Computed values

At the r2SCAN+rVV10 level, a surface O atom (bonded to 3 Hf, and to Si of the adsorbate; 0.5 Å below the adsorbate-free surface's top heavy atom) beside intact adsorbed Si(OEt)4 on clean m-HfO₂(-111) (surface coverage 0.76 nm⁻²) shows a shortest bond length O-Hf of 2.26 Å, a longest bond length O-Hf of 2.31 Å and a bond length O-Si (to the adsorbate) of 1.74 Å.